Simulation summary

When the reaction Si-O-H* + Sn(NMe2)4 → Si-O-Sn(NMe2)3* + HNMe2 (next cycle's ligand exchange; following O-H* + SiCl4 → O-SiCl3* + HCl and then O-SiCl3* + H2O → O-SiCl2(OH)* + HCl and then O-SiCl2(OH)* + H2O → O-SiCl(OH)2* + HCl and then O-SiCl(OH)2* + H2O → O-Si(OH)3* + HCl; the grafted Si is bonded to one O of the surface) on α-cristobalite SiO₂(101) with a single-silanol surface concentration of 4.9 × 10¹⁴ cm⁻² (in-plane supercell area of 1.63 nm²) is calculated with rev-vdW-DF2//r2SCAN+rVV10 (remark: not checked against measurements), the pre-reaction adsorption energy (negative = energetically favorable) is -1.45 eV, the ΔE_rxn (separated reactants → separated products) is -1.16 eV, the reaction energy from separated reactants to separated products at the most favorable site found is -1.43 eV, the relative energy of the adsorbed product state before desorption (separated reactants = 0) is -1.91 eV and the desorption energy of the gaseous byproduct is 0.76 eV.
We ran r2SCAN+rVV10 on the ligand transfer O* + COF2 → O-COF* + F*, which hands F to a top Sn atom (originally bonded to 5 O) on bare (110) surface of rutile SnO₂ (surface area of 1.29 nm² per cell) (remark: not checked against measurements; sensitive to the slab's thickness) and found that its adsorption energy of the reactant in the initial state, negative when bound is -1.73 eV and its reaction energy relative to the separated reactants is -2.64 eV.
We ran HSE06-D3(BJ)//r2SCAN+rVV10 on the reaction SiH2Br2(g) → SiH2Br* + Br* (dissociative adsorption; SiH2Br goes to the Si rest atom and Br to the Si adatom) at an adatom and the nearest rest atom (bare Si and bare Si) on adatom-reconstructed clean Si(111)-2×2 (A = 1.54 nm² per surface cell) (remark: not checked against measurements) and found that its ΔE_ads before reaction (negative if bound) is -0.70 eV and its reaction energy from separated reactants to product is -2.59 eV.
When the reaction GaCl3(g) → GaCl2* + Cl* (dissociative adsorption) at two atoms of one trimer (bare As and bare As) on GaAs(111)B-2×2 free of foreign adsorbates (A = 1.66 nm² per surface cell) is calculated with RPBE//r2SCAN+rVV10 (remark: not checked against measurements), the ΔE_ads before reaction (negative if bound) is 0.03 eV and the reaction energy from separated reactants to product is 0.53 eV.